Computed values

Calculations on Al$_5$NAs$_3$Sb [Cm, #8] with SCAN+rVV10 (remark: doubtful: it includes the strain energy of another functional's geometry) yield a formation energy per atom of -0.51 eV atom⁻¹.

With PBEsol, we obtain for Sn$_2$Sr$_3$GeF$_{18}$ [R32, #155] a formation energy per atom of -3.07 eV atom⁻¹.